Calculated properties

[one-shot HSE06 on r2SCAN+rVV10 orbitals and geometries] free-standing (1̄01) slab of monoclinic (P21/c) HfO₂ with 8 cation layers, at +1.5% biaxial strain, bare (remark: not checked against measurements): surface energy γ (mean of both faces, relative to the equally strained crystal) = 1.43 J m-2, energy above the unstrained bulk P21/c phase = 418.3 meV per cation, ΔE_bulk of the parent crystal at the same strain vs. the strain-free m-phase (P21/c) = 21.1 meV per cation